With r²SCAN+rVV10, we obtain for Rh2NiIn4 (I4/mmm, tetragonal) a calculated E_gap of 0.00 eV.
With HSE06+D3, we obtain for SnCl3 (R-3) a calculated E_gap of 3.99 eV.